Computed values

Compound  Symmetry  Case  Theory  Remark  Result
GaAl2N3  Cc  Fe dopant on a Ga site (Fe(Ga))  r²SCAN with HSE06 band edges  -  E_ZPL (hole capture, initial charge -1) 3.61 eV; lattice reorganization energy λ (h⁺ capture, initial q = -1) 0.53 eV; average phonon energy for hole capture in charge state -1 83 meV; lower limit of the Huang-Rhys parameter for hole capture at q = -1 6.4; classical barrier height E_b for nonradiative h⁺ capture at q = -1 4.41 eV; PL peak position for radiative hole capture by the -1 charge state 3.07 eV
Li2ScIO6  R3  Mg dopant on a Sc site (Mg(Sc))  r²SCAN with HSE06 band edges  further charges may be stable  zero-phonon line energy E_ZPL for capture of an electron by the defect with charge 0 3.31 eV; Franck–Condon relaxation energy on electron trapping by the 0 charge state 1.33 eV; average phonon energy for electron capture in charge state 0 65 meV; lower bound on the Huang–Rhys factor S for electron capture in charge state 0 20.5; classical energy barrier to non-radiative electron capture by the defect in charge state 0 0.74 eV; peak photon energy emitted if electron capture by the 0 charge state is radiative 1.98 eV
YScO3  Ibca  Mg dopant on an Y site (Mg(Y)), site 8e at 0 0.25 0.04  DD-RSH-CAM  -  zero-phonon line energy E_ZPL for capture of an electron by the defect with charge 0 4.76 eV; Franck–Condon relaxation energy on electron trapping by the 0 charge state 1.62 eV; average phonon energy for electron capture in charge state 0 54 meV; lower bound on the Huang–Rhys factor S for electron capture in charge state 0 30.1; classical energy barrier to non-radiative electron capture by the defect in charge state 0 1.53 eV; peak photon energy emitted if electron capture by the 0 charge state is radiative 3.15 eV
rhombohedral BiI3  -  I vacancy (V(I))  r²SCAN+rVV10 with HSE06 band edges  further charges may be stable  E_ZPL (hole capture, initial charge -1) 1.57 eV; lattice reorganization energy λ (h⁺ capture, initial q = -1) 0.58 eV; average phonon energy for hole capture in charge state -1 9 meV; lower limit of the Huang-Rhys parameter for hole capture at q = -1 66.5; classical barrier height E_b for nonradiative h⁺ capture at q = -1 0.42 eV; PL peak position for radiative hole capture by the -1 charge state 0.99 eV
ZnSnP14  Pnma  O dopant on a P site (O(P)), site 8d at 0.14 0.05 0.12  r²SCAN with HSE06 band edges  -  E_ZPL (hole capture, initial charge -1) 1.06 eV; lattice reorganization energy λ (h⁺ capture, initial q = -1) 0.54 eV; average phonon energy for hole capture in charge state -1 16 meV; lower limit of the Huang-Rhys parameter for hole capture at q = -1 32.7; classical barrier height E_b for nonradiative h⁺ capture at q = -1 0.13 eV; PL peak position for radiative hole capture by the -1 charge state 0.52 eV
Tc3Se4I  P2_1/c  Tc vacancy (V(Tc)), site 4e at 0.04 0.06 0.66  r²SCAN+rVV10 with HSE06 band edges  further charges may be stable  E_ZPL (hole capture, initial charge -1) 0.81 eV; lattice reorganization energy λ (h⁺ capture, initial q = -1) 0.09 eV; average phonon energy for hole capture in charge state -1 24 meV; lower limit of the Huang-Rhys parameter for hole capture at q = -1 3.9; classical barrier height E_b for nonradiative h⁺ capture at q = -1 1.39 eV; PL peak position for radiative hole capture by the -1 charge state 0.71 eV
YSc3O6  P21/m  Co on Sc's site, site 2e at 0.17 0.25 0.59  r²SCAN with HSE06 band edges  -  zero-phonon line energy E_ZPL for capture of an electron by the defect with charge +1 3.13 eV; Franck–Condon relaxation energy on electron trapping by the +1 charge state 0.65 eV; average phonon energy for electron capture in charge state +1 70 meV; lower bound on the Huang–Rhys factor S for electron capture in charge state +1 9.4; classical energy barrier to non-radiative electron capture by the defect in charge state +1 2.35 eV; peak photon energy emitted if electron capture by the +1 charge state is radiative 2.48 eV
Sr3B2S6  C2/c  N dopant on a S site (N(S)), site 8f at 0.07 0.2 0.93  r²SCAN with HSE06 band edges  -  zero-phonon line energy E_ZPL for capture of an electron by the defect with charge 0 2.01 eV; Franck–Condon relaxation energy on electron trapping by the 0 charge state 1.19 eV; average phonon energy for electron capture in charge state 0 43 meV; lower bound on the Huang–Rhys factor S for electron capture in charge state 0 27.8; classical energy barrier to non-radiative electron capture by the defect in charge state 0 0.14 eV; peak photon energy emitted if electron capture by the 0 charge state is radiative 0.81 eV